r2SCAN-D4//PBE0-D3(BJ) gives the gas-phase reaction Rh(hfac)(C2H4)2 + H2 → RhH(C2H4)2 + Hhfac (hfac: hexafluoroacetylacetonato) (remark: not checked against measurements; the saddle lies below the separated products; oxidative addition wasn't searched) a Δ‡H (one step, 298 K, from separated reactants) of 102.5 kJ mol⁻¹. PBE0-D3(BJ) predicts that the gas-phase reaction Rh(acac)(cod) + H2 → RhH(cod) + Hacac (acac: acetylacetonato, cod: 1,5-cyclooctadiene) (remark: not checked against measurements; the saddle lies below the separated products; oxidative addition wasn't searched) has a Δ‡H (one step, 298 K, from separated reactants) of 100.5 kJ mol⁻¹ and an entropy of activation at 298 K and 1 bar (elementary step, from separated reactants) of -99 J/(mol K). CCSD(T)//PBE0-D3(BJ) predicts that the gas-phase reaction Sb(OiPr)3 → Sb(OH)(OiPr)2 + propene (remark: not checked against measurements) has an enthalpy of activation, ΔH‡, at T = 298 K for one step of 246.3 kJ mol⁻¹. PBE0-D3(BJ)//ωB97X-D3(BJ) gives the gas-phase reaction MoCl5 + cyclo[OSiH2OSiH2OSiH2] → Mo(OSiH2OSiH2OSiH2Cl)Cl4 (second reactant: a molecular model of a siloxane ring of three Si; surface modeled: silica) (remark: not checked against measurements) a ΔH‡ (298 K, doublet path, vs. separated reactants) of 43.2 kJ mol⁻¹. ωB97M-V//ωB97X-D3(BJ) (ωB97X-V for some structures) predicts that the gas-phase reaction MoOF4 + C6H5OH → Mo(OC6H5)(OH)F4 (second reactant: a molecular model of a phenolic hydroxyl; surface modeled: an oxidised carbon mask, or a resist) (remark: not checked against measurements) has an enthalpic barrier at 298 K from infinitely separated reactants along the singlet reaction path of 99.3 kJ mol⁻¹. ωB97M(2)//PBE0-D3(BJ) gives the gas-phase reaction TiEt(OMe)3 → TiH(OMe)3 + C2H4 (remark: not checked against measurements) an enthalpy of activation, ΔH‡, at T = 298 K for one step of 153.9 kJ mol⁻¹. r2SCAN-D4//ωB97X-D3(BJ) predicts that the gas-phase reaction Hf(CH3)2Cp2 + cyclo[OSiH2OSiH2OSiH2] → Hf(OSiH2OSiH2OSiH2(cyclo[CHCHCHCHCH]))(CH3)2Cp (second reactant: a molecular model of a siloxane ring of three Si; surface modeled: silica) (remark: not checked against measurements; another of the model's groups binds in the highest saddle, which may lie too low) has an enthalpic barrier at 298 K from infinitely separated reactants along the singlet reaction path of 150.4 kJ mol⁻¹. r2SCAN-D4//PBE0-D3(BJ) gives the gas-phase reaction GaCl2(OtBu) → GaCl2(OH) + Me2C=CH2 (remark: not checked against measurements) an enthalpy of activation, ΔH‡, at T = 298 K for one step of 199.6 kJ mol⁻¹. ωB97M(2)//PBE0-D3(BJ) predicts that the gas-phase reaction ZnMe(iBu) → ZnHMe + Me2C=CH2 (remark: not checked against measurements) has an enthalpy of activation, ΔH‡, at T = 298 K for one step of 178.1 kJ mol⁻¹. CCSD(T)//ωB97X-D3(BJ) predicts that the gas-phase oxidative addition Ir(MeCp) + H2O → IrH(MeCp)(OH) (remark: the same calculation in ωB97M-V missed its lab check on activation energies; strong spin-orbit coupling is left out; its basis overbinds saddles with such heavy atoms, so the barrier is probably too low) has an enthalpic barrier at 298 K from infinitely separated reactants along the singlet reaction path of -72.4 kJ mol⁻¹. ωB97M-V//PBE0-D3(BJ) gives the gas-phase reaction Rh(MeCp)(chd) → Rh(cyclo[CH2CHCHCHCHCH]) + MeCpH (MeCpH: 1-methylcyclopentadiene, chd: 1,3-cyclohexadiene) (remark: this method missed its lab check on main-group barriers; the saddle lies below the separated products) a ΔH‡ at 298 K for one step of 310.0 kJ mol⁻¹. r2SCAN-D4//PBE0-D3(BJ) gives the gas-phase reaction MoCl5 + NH3 → MoCl4(NH2) + HCl (remark: not checked against measurements; the barrier from the reactants' complex may be much higher) a Δ‡H (one step, 298 K, from separated reactants) of 13.5 kJ mol⁻¹.